Calculated properties

When Hf substituting for Ga in wurtzite GaAs [P63mc] (12.5% Hf) is calculated with DFT-HSE06, the theoretical largest gap near E_F is 1.474 eV and the theoretical energy separation between the highest filled and lowest empty states is 0.000 eV. In the lab, undoped GaAs (F-43m) shows a band gap of 1.35 eV (direct).